DFT results

[r2SCAN] Zn₂SiSe₄ [I4̄2d, No. 122]: formation energy per atom = -0.58 eV per atom
[PBEsol] γ-ZrH [P42/mmc], +1.6% biaxial strain in the (001) plane, other dimensions held (remark: doubtful): density of states within about 0.2 eV of the Fermi energy = 0.547 states/eV per atom, average vF = 3.112 10⁵ m/s
[PBEsol] TiCuB [P-3m1], +3% biaxial strain in the (0001) plane, other dimensions held: strain energy = 23.59 meV atom⁻¹, average in-plane stress (tensile positive) = 10.55 GPa
[HSE12s] intermetallic Pt₅Cu₇ [Cmmm, No. 65]: volume = 13.5 Å³ per atom
[r2SCAN] TaNbCN [Cm, No. 8]: volume = 11.1 Å³ per atom
[r2SCAN] HfCoNiSi2 [Cccm], +1.2% biaxial strain in the (001) plane: theoretical band gap Eg = 0.00 eV
[AM05] ZrRuCoAl [F-43m]: density of states within about 0.2 eV of the Fermi energy = 0.165 states/eV per atom, average vF = 3.465 10⁵ m/s
[r2SCAN] intermetallic CoNiAl₂ [Pmma, No. 51], same cell size and shape as RhNiAl₂: density of states within about 0.2 eV of the Fermi energy = 0.602 states/eV per atom
[rev-vdW-DF2] LuCl₃ (lutetium chloride) [Pmmn, No. 59]: median of the optical transition energies = 8.411 eV
[RPA@PBEsol] intermetallic TaAlCo₃Ni [R3m, No. 160] (remark: doubtful: it includes the strain energy of another functional's geometry): formation energy per atom = -0.19 eV per atom
[PBEsol] Ti₂SbBi [R3̄m, No. 166]: lowest optical-branch frequency at the BZ center (negative for an imaginary mode) = 111.8 cm^-1
[PET-MAD-S 1.6 (machine-learned potential)] TaNbN2 [P3m1]: incompressibility = 241 GPa
[r2SCAN+D3(BJ)] C13H10N4Te5 [C2], +0.75% biaxial strain in the (010) plane: mh* (harmonic average over directions) = 1.194 mₑ
[HSE06] MgHg₂STe₂ [Cm, No. 8], P = 0.5 GPa: maximum distance from Mg to its first-shell neighbors = 2.423 angstrom, relative change in volume ΔV/V0 = -1.110 %
[GFN1-xTB (tight binding)] Pd₇Ge (palladium germanide) [Fm3̄m, No. 225], +2.4% biaxial strain parallel to (001), zero out-of-plane strain: strain energy = 15.18 meV atom⁻¹, average in-plane stress (tensile positive) = 5.932 GPa
[rev-vdW-DF2] V₂Sn₃SSe₉ [P3m1, No. 156]: formation energy per atom = -0.43 eV per atom